crystal & space group & case & method & remark & result \\
\hline
Ag9In2Bi & P4/mmm & neutral In-site vacancy, periodic cell with 24 atoms & r²SCAN+SOC & - & density of states N(E) averaged over approximately EF ± 0.4 eV 0.293 states/eV per atom \\
ordered Sr2.5Ca0.5Sn5 & Amm2 & - & DFT (r2SCAN) & - & density of states N(E) averaged over approximately EF ± 0.4 eV 0.378 states/eV per atom; arithmetic mean of the Voigt and Reuss shear moduli 21.03 GPa; VRH-averaged elastic modulus E 52.91 GPa; alloy formation enthalpy from the Cmcm parent compounds Sr3Sn5 and Ca3Sn5 0.784 meV/atom; isotropic Poisson ratio (VRH) 0.258; longitudinal wave velocity of the polycrystalline aggregate 3.407 km s⁻¹ \\
Ca2RhPd & Fm-3m & neutral interstitial H atom, periodic cell with 32 atoms & BLYP & - & density of states N(E) averaged over approximately EF ± 0.4 eV 0.408 states/eV per atom \\
Ag2RhCl6 & R-3 & neutral Rh-site vacancy, periodic cell with 36 atoms & rVV10 & - & density of states N(E) averaged over approximately EF ± 0.4 eV 0.755 states/eV per atom \\
L12 TiPd3 & - & substitutional Sc impurity at the Ti site, 1 in every 8 substituted & MS-PBEl & doubtful: the k-mesh, or the interpolation on it, may be too coarse & density of states N(E) averaged over approximately EF ± 0.4 eV 0.236 states/eV per atom \\
ZrFe3B2 & P6/mmm & substitutional Ga impurity at the B site, 1 in every 12 substituted & DFT-PBEsol & - & density of states N(E) averaged over approximately EF ± 0.4 eV 0.848 states/eV per atom; spin polarization near the Fermi level -40.06 %; cell spin magnetic moment 15.55 μB; highest spin magnetic moment among all atomic sites 1.033 μB \\
Zr3Ta2C5 & C2/m & substitutional Hf impurity at the Ta site, 1 in every 6 substituted & optB88-vdW & - & density of states N(E) averaged over approximately EF ± 0.4 eV 0.248 states/eV per atom \\
BaGa & P63/mmc & neutral Ga-site vacancy, periodic cell with 24 atoms & hybrid DFT (HSE06) & doubtful & density of states N(E) averaged over approximately EF ± 0.4 eV 0.659 states/eV per atom \\